{"compound": "C₂F₄ adsorbate on the (101) surface of α-cristobalite SiO₂ with a single silanol coverage of 4.9 per nm²", "system": "molecularly adsorbed at 0.61 per nm²", "method": "rev-vdW-DF2//r2SCAN+rVV10", "remark": "the same calculation in r2SCAN+rVV10 missed its lab check; at best metastable, as a reacted form is lower in r2SCAN+rVV10", "adsorption energy, defined as E(adsorbate/surface) − E(surface) − E(free adsorbate) [eV]": -0.25}
{"compound": "InGaZnO4", "space_group": "P2/m", "system": "S on O's site, Ga and Zn ordered in rows, charge +1, spin 1/2, on the O site with 2 Ga and 2 Zn at a mean 2.03 Å, about Cs symmetry, nucleus: O with 1 Ga at 1.87 Å and 2 Zn at 1.99 to 2.00 Å, 2.78 Å from the atom with the most spin, mean of 2 alike", "method": "HSE06", "remark": "this charge is never the stable one", "local p-channel spin population (PAW-sphere projection) [electrons]": 0.082}
{"compound": "H₂PO₄⁻ binding to [Mo(H₂O)₆]³⁺ in water (giving [Mo(H₂PO₄)(H₂O)₅]²⁺ + H₂O)", "system": "ligand, in any protonation state: phosphate", "method": "PBE0-D3(BJ)/SMD//B3LYP-D4 with 12 explicit outer waters", "remark": "the same calculation in ωB97M-V/SMD missed its lab check; the method's mean absolute error on like measurements is 2.2 log units", "decadic logarithm of the complexation constant at 25 °C": 3.9}
{"compound": "ordinary near-interface As–As bond in Al₂O₃/In₀.₅Ga₀.₅As(001) (As-terminated substrate)", "system": "1.2 Å into the In0.5Ga0.5As from interface 2, the lower As-terminated (001) face of In0.5Ga0.5As against Al2O3, at a site bonded to 1 Al + 1 As + 1 Ga + 1 In, Fermi level at the VBM of In0.5Ga0.5As", "method": "r2SCAN", "remark": "one site in one model; a lower state of another sort isn't counted; not checked against measurements", "charge-state 0 formation energy measured from the as-built neutral site [eV]": 0.00}
{"compound": "Σ83 (735)[11-2] symmetric tilt grain boundary in fcc Al", "method": "r2SCAN", "remark": "this method missed its lab check", "grain boundary formation energy [J/m^2]": 0.665, "excess volume per unit interface area [Å]": 0.46}
{"compound": "bare Ru(0001) facet", "system": "reaction AlMe2* → AlMe* + Me* (further dissociation; following AlMe3 → AlMe2* + Me*; the grafted Al is bonded to three Ru of the surface), slab model with a 1.01 nm² lateral cell", "method": "r2SCAN+rVV10", "remark": "a ligand had already left the adsorbed group, unlike in the equation; the starting fragment isn't quite the equation's; the surface rearranged as it relaxed", "change in activation barrier due to zero-point energy [eV]": -0.03}
{"compound": "bare Pt(111)", "system": "one impact of a neutral 6.8 eV Xe atom, incident at 30° from the normal, on a line that passes 0.92 Å from Pt at the top and 1.86 Å from Pt at the top, slab at 0 K, depths below the host's highest atom, negative above it", "method": "r2SCAN molecular dynamics", "remark": "one trajectory, not a mean", "depth of the projectile at t = 1.3 fs [Å]": -4.36, "depth of the projectile at t = 24.1 fs [Å]": -3.74, "depth of the projectile at t = 44.5 fs [Å]": -3.17, "depth of the projectile at t = 65.2 fs [Å]": -2.61, "depth of the projectile at t = 86.9 fs [Å]": -2.07, "depth of the projectile at t = 113.9 fs [Å]": -1.66}
{"compound": "gaseous AsH2(NMe2)", "system": "name: (dimethylamino)arsine", "method": "ωB97M-V//ωB97X-D3(BJ)", "remark": "not checked against measurements; the ion is at best metastable", "electron affinity E(optimized neutral) − E(optimized anion) [eV]": -0.75, "anion VDE [eV]": 0.43}
{"compound": "Si", "space_group": "Fd-3m, cubic", "system": "constant hydrostatic P = −2 GPa, (111)[11-2] shear, other σij relaxed, stress and strain referenced to the state under P alone", "method": "RPBE", "true shear stress at a shear strain of 1.4% [GPa]": 0.75, "true shear stress at a shear strain of 3.5% [GPa]": 1.82, "true shear stress at a shear strain of 7% [GPa]": 3.47, "true shear stress at a shear strain of 10.5% [GPa]": 4.89, "true shear stress at a shear strain of 14% [GPa]": 6.01, "true shear stress at a shear strain of 17.5% [GPa]": 6.81}
{"compound": "P₂Pt₅", "space_group": "C2/c, monoclinic", "method": "rev-vdW-DF2", "remark": "not checked against measurements", "harmonic Gibbs free energy of formation at 200 °C from solid Pt and black phosphorus [eV/atom]": -0.373, "harmonic Gibbs free energy of formation at 300 °C from solid Pt and black phosphorus [eV/atom]": -0.372, "harmonic Gibbs free energy of formation at 400 °C from solid Pt and black phosphorus [eV/atom]": -0.371}
{"compound": "zircon-type O₄SiZr", "system": "point defect V_{Si}, lowest-energy configuration for each charge state", "method": "r2SCAN", "remark": "not checked against measurements", "Ω_rel for q = -4 with EF at the valence-band maximum [Å3]": 14.5, "relaxation volume for q = -4, EF at the CBM [Å3]": -3.2, "slope of defect formation energy vs. (001) biaxial tensile strain, charge state -4, Fermi level at VBM [meV/%]": -160, "linear coefficient of E_f(ε) for uniaxial stress in the [100] direction, ε > 0 in tension, charge state -4, εF at the VBM [meV/%]": -76}
{"compound": "GeH₄/α-Al₂O₃(0001) adsorption system, bare surface", "system": "molecularly adsorbed at 0.73 per nm²", "method": "r2SCAN+rVV10", "E_def,surf [eV]": 0.11, "adsorbate deformation energy [eV]": 0.07, "interaction energy (E_int) of the distorted fragments, adsorbate and surface [eV]": -0.71, "nonlocal dispersion component of E_ads [eV]": -0.18, "ZPE change on adsorption [eV]": 0.06, "highest harmonic wavenumber of the adsorbate [cm⁻¹]": 2235}
{"compound": "In-Ga-Zn oxide (amorphous, 1:3:6 metal atomic ratio)", "system": "O vacancy (charge +1; the missing O was bonded to 3 In and 1 Zn; nearest metals In at 2.3 Å, Zn at 2.5 Å, In at 2.5 Å, In at 2.6 Å and In at 3.0 Å)", "method": "r2SCAN", "remark": "not checked against measurements; a learned potential made the glass; it may ionize in a larger cell; this form is never the stable one in HSE06", "RMS field spread σB of the whole In, Ga and H EPR hyperfine pattern about its center of gravity [mT]": 312.9, "square root of the second central moment of the full EPR spectrum due to In, Ga and H hyperfine interactions without the nucleus contributing most [mT]": 45.3, "spin participation ratio (as a fraction of a cell of about 150 atoms)": 0.080}
{"compound": "gas-phase reaction [FeBr2]2 → 2 FeBr2", "method": "a collision-limit estimate on ωB97M(2)//PBE0-D3(BJ)", "remark": "not checked against measurements; a ground state's spin is unsure", "maximum possible log10 k∞ at 200 °C, k∞ in s⁻¹": 1.4, "maximum possible log10 k∞ at 300 °C, k∞ in s⁻¹": 4.4, "maximum possible log10 k∞ at 400 °C, k∞ in s⁻¹": 6.5}
{"compound": "cubic Y2O3", "space_group": "Ia-3", "system": "interstitial As, in the growth that favours it most, with chemical potentials relative to the elements of 0 eV for As", "method": "r2SCAN with HSE06 band edges", "remark": "a lower state may be missing; an unsure finite-size correction; not checked against measurements", "charge-state +5 formation energy (EF at the VB maximum) [eV]": -5.50, "charge-state +4 formation energy (EF at the VB maximum) [eV]": -4.32, "charge-state +3 formation energy (EF at the VB maximum) [eV]": -3.96}
{"compound": "formation of MoO(SiH₃O)(SiH₃)I₂ from MoO₂I₂ and Si₂H₆ via gas-phase addition", "method": "CCSD(T)//ωB97X-D3(BJ)", "remark": "not checked against measurements", "enthalpy of reaction at 298 K [kJ/mol]": -65.9}
{"compound": "reaction MoHCp2* → MoH(Cp)* + (Cp)* on Mo(111)", "method": "r2SCAN+rVV10//rev-vdW-DF2", "remark": "this method puts whole depositions too far uphill", "reaction energy with each species adsorbed separately [eV]": -0.64}
{"compound": "thermal ALD of Rh on Rh(111) from Rh(acac)(cod), then H2", "system": "doses: 10 Pa for 2 s then 100 Pa for 10 s, with 5 s purges, acac: acetylacetonate, cod: 1,5-cyclooctadiene", "method": "a mean-field microkinetic model on rev-vdW-DF2 (worse than guessing on published processes)", "remark": "this model missed its lab check; the model has no sink for the precursor's carbon, so any that stays limits growth; no growth of Rh, with solid C favoured; that may be false, as this functional puts deposition too far uphill; not yet steady", "net Rh growth per cycle at 200 °C [atoms/nm²]": 0.0063}
{"compound": "short-circuited Ag(001)/KNbO₃(001)/Ag(001) capacitor with a tetragonal P4mm film", "system": "17 cation planes thick, ending in KO, fcc Ag strained to fit the film, abrupt single-domain model, planes counted from the interface that the polarization points away from", "method": "r2SCAN+rVV10", "remark": "not checked against measurements", "out-of-plane polar cation–anion displacement δz in cation plane 7 [Å]": 0.04, "out-of-plane polar cation–anion displacement δz in cation plane 8 [Å]": 0.09, "out-of-plane polar cation–anion displacement δz in cation plane 9 [Å]": 0.04, "out-of-plane polar cation–anion displacement δz in cation plane 10 [Å]": 0.09, "out-of-plane polar cation–anion displacement δz in cation plane 11 [Å]": 0.04, "out-of-plane polar cation–anion displacement δz in cation plane 12 [Å]": 0.09}
{"compound": "hydroxyl-terminated monoclinic HfO₂(-111) with 2.3 terminal and 2.3 bridged OH per nm²", "system": "band of the bend of OH bonded to two Hf (the 2nd highest in wavenumber of 4 such; one mode per cell) at the reacting site after the step O-H* + Hf(OMe)4 → O-Hf(OMe)3* + MeOH, computational cell 1.3 nm² in area", "method": "PBEsol", "remark": "not checked against measurements; the product may have lower forms", "out-of-plane IR intensity per cell [km/mol]": 0.5}
{"compound": "gaseous Zr(NMe2)3(OiPr)", "method": "PBE0-D3(BJ)", "dipole moment μ [D]": 0.45, "HOMO level [eV]": -5.86, "calculated HOMO-LUMO energy gap [eV]": 5.56, "zero-point vibrational energy [kJ/mol]": 895.3, "standard molar entropy at 298 K [J/(mol K)]": 657, "harmonic wavenumber of the strongest infrared band [cm⁻¹]": 2962}
{"compound": "GaN(10-10) with coadsorbed OH and H, one on each first-layer Ga and N atom, respectively", "system": "surface N atom (bonded to 4 Ga; 2.6 Å below the surface's top heavy atom; one of 6 alike)", "method": "PBEsol ΔSCF on r2SCAN+rVV10 geometries", "remark": "its lab check passed, but had no case like this", "N 1s XPS binding energy on the vacuum scale with single-line experimental calibration [eV]": 402.43, "N 1s CLS relative to the substrate component [eV]": 0.10}
{"compound": "decomposition of surface-bound CH₂CHCHC to surface-bound CHCHCHC and hydrogen adatom on W(110)", "method": "optB88-vdW//rev-vdW-DF2", "remark": "the same calculation in rev-vdW-DF2 missed its lab check", "activation energy from the adsorbed reactant [eV]": 0.28}
{"compound": "CH₃F adsorbed on TiN(100) exposing both N and Ti atoms", "method": "rev-vdW-DF2", "remark": "this method missed its lab check on binding energies", "harmonic-oscillator adsorption free energy at 10 Pa, 200 °C [eV]": 0.69, "harmonic-oscillator adsorption free energy at 10 Pa, 300 °C [eV]": 0.89, "harmonic-oscillator adsorption free energy at 10 Pa, 400 °C [eV]": 1.10}
{"compound": "H-terminated 4H-SiC(0001) (one H per surface Si)", "system": "F atom (in HF, which has no bond to the surface; bonded to H; donating an H bond to F) of reacted XeF2 (split into Xe (with no bond to the surface), HF (with H from the slab, with no bond to the surface) and F (on Si)), at a coverage of 1.02/nm²", "method": "HSE06 ΔSCF on r2SCAN+rVV10 geometries", "remark": "not checked against measurements; other products may be lower", "F 1s BE shift (reference: F attached to Xe in XeF₂ vapor) [eV]": 0.20}
{"compound": "Al(CH3)2Br adsorbed on Al/Sc-terminated Al3Sc(111)", "method": "optB88-vdW//rev-vdW-DF2", "remark": "the same calculation in rev-vdW-DF2 missed its lab check; some starts fell apart, so it may be short-lived", "energy of adsorption (negative = exothermic) [eV]": -1.52, "energy of formation from Al(s), HBr(g), CH₄(g) and H₂(g) [eV]": -1.58}
{"compound": "amorphous Si₃N₄ with 4.3 NH₂ and 4.3 NH per 100 Å² of surface", "system": "reaction N-H* + MoO2Cl2 → N-MoO2Cl* + HCl at a full inhibitor layer of benzoic acid (bound by PhCOOH + NH2* → C7H5O2* + NH3; 4.3 per nm²), 1.16 nm² of surface per supercell", "method": "HSE06-D3(BJ)//r2SCAN+rVV10", "remark": "not checked against measurements; an unconfirmed saddle; its edge-sharing tetrahedra may be unusually reactive; one patch of a glass that a learned potential made; the slab has a lower form", "ETS − E(separated reactants) [eV]": 1.87, "reaction barrier from the adsorbed state [eV]": 2.38}
{"compound": "dangling bond of Si3≡Si• type near the Si(001)/Al₂O₃ interface", "system": "0.9 Å into the silicon from its upper (001) interface with Al₂O₃ (interface 1)", "method": "TASK", "remark": "one site in one model; the same calculation in HSE06 failed its lab check", "thermodynamic transition level ε(0/-1) relative to the Si valence band maximum [eV]": 0.46}
{"compound": "atomic fluorine adsorbed as a layer on Si-terminated TaSi₂(10-12)", "system": "slab area 1.53 × 10⁻¹⁴ cm² per cell", "method": "rev-vdW-DF2", "remark": "the surface itself rearranges; at best metastable in rev-vdW-DF2; lies above a mixture of thinner and denser layers in rev-vdW-DF2", "work function at a coverage of 13.8 per nm² [eV]": 6.06, "average net Bader charge on each adsorbate at 13.8 nm^-2 [e]": -0.84}
{"compound": "dissociation of adsorbed CoI into adsorbed Co and I on Si-terminated CoSi₂(111)", "method": "harmonic transition-state theory on optB88-vdW//rev-vdW-DF2", "remark": "the same calculation in rev-vdW-DF2 missed its lab check on barriers", "log10 kf(200 °C) in s⁻¹": 8.5, "log10 kf(300 °C) in s⁻¹": 9.2, "log10 kf(400 °C) in s⁻¹": 9.6, "log10 of the reverse reaction rate per site in s⁻¹ at unit coverages and 300 °C": 9.1}
{"compound": "decomposition of adsorbed Al(C₂H₅)₃Cl to adsorbed Al(C₂H₅)₂Cl and adsorbed C₂H₅ on Al/Ni-terminated NiAl(110)", "method": "RPBE//rev-vdW-DF2", "remark": "this method puts whole depositions too far uphill", "reaction energy with each species adsorbed separately [eV]": -0.43}
{"compound": "indium zinc oxide (amorphous, 1 In per 1 Zn)", "system": "Zn atom (bonded to 4 O at 1.93 to 2.06 Å), pristine, quenched model 3", "method": "r2SCAN with semicore states", "remark": "such values missed their lab check; a learned potential made the glass", "⁶⁷Zn quadrupole coupling C_Q (eQV_zz/h) [MHz]": -15.3}